{"formula": "amorphous InGaZnO4 of low density (5.24 g/cm³)", "case": "O atom (bonded to 3 Ga and 1 Zn; 2.86 Å from the defect) at an O vacancy (charge 0; the missing O was bonded to 2 In and 1 Ga; nearest metals In at 1.7 Å, In at 1.8 Å, Ga at 2.2 Å, Ga at 2.9 Å and In at 3.4 Å)", "xc": "DFT (r2SCAN)", "remark": "such values missed their lab check; a learned potential made the glass", "quadrupole coupling C_Q of ¹⁷O [MHz]": -2.63, "field-gradient asymmetry η": 0.76}